DFT results

a free-standing (110) film of 8 cation layers cut from monoclinic (P21/c) ZrO2, with 3 H2O taken up on each face per 39 Å² cell; PBEsol on r2SCAN+rVV10 geometries (remark: not checked against measurements); excess energy over the bulk monoclinic (P21/c) polymorph and free H$_2$O molecules at 0 K: -104.0 meV per cation